formula & symmetry & system & functional & remark & result \\
\hline
Be$_{2}$SeTe & I$\bar{4}$2d & (110) surface plane, 7.6 Å thick & PBEsol & - & computed direct band gap 2.467 eV \\
Zr3Ge & P1 & neutral Zr vacancy (4-fold site), 32-atom cell & r2SCAN & - & mean outward displacement of first-shell atoms from the defect site -0.031 Å; largest atomic shift in the host crystal 0.140 Å \\
KCr$_{5}$Se$_{8}$ & C2/m & neutral vacancy on the chromium sublattice ($\mathrm{V_{Cr}}$) (site 3 of 3), supercell of 28 atoms & PBEsol & doubtful: it relaxed to a cell whose proportions differ from the given one's by over 8% & total spin moment per cell 24 μB; max. atomic spin moment m$_{s}$ 2.824 μB \\
A15 Nb$_{3}$Te & - & arsenic substitutional on niobium ($\mathrm{As_{Nb}}$), with 2.08% arsenic & PBEsol & - & mean density of states in a window of roughly ±0.4 eV centred on E$_{F}$ 0.546 states/eV per atom \\